First-principles data

Task: estimate the PET-OMat-S (machine-learned potential) result for Sn2Ge2SSe3 [Cmmm] (remark: without LO-TO splitting).
Answer: top zone-centre optical mode 185 cm^-1